MoPt8(411) surface (space group #139) / DFT (r2SCAN) / work function Φ 5.37 eV
LaCoGe2(131) surface (space group #63) / DFT (r2SCAN) / work function Φ 3.68 eV
LiPdIn2(110) surface (space group #225) / r2SCAN+rVV10 / work function Φ 3.84 eV
Bi2Mn3InO11(111) surface (space group #201) / DFT (r2SCAN) / work function Φ 6.26 eV
CsHf2S4 (space group P21/m), (001) surface / DFT (r2SCAN) / work function Φ 0.98 eV
Ba2MoO4(001) surface (space group #139) / r2SCAN+rVV10 / work function Φ 1.58 eV
TaNiB(150) surface (space group #63), NSP calculation / DFT (r2SCAN) / work function Φ 4.68 eV
NiPd5(100) surface (space group #123) / DFT (r2SCAN) / work function Φ 4.70 eV
Lu2NiAl(111) surface (space group #225) / DFT (r2SCAN) / work function Φ 3.02 eV
Nb2Re(102) surface (space group #139) / DFT (r2SCAN) / work function Φ 4.02 eV
RhPO4(112) surface (space group #63) / DFT (r2SCAN) / work function Φ 7.06 eV
LaCo2B2C(110) surface (space group #139) / r2SCAN+rVV10 / work function Φ 3.23 eV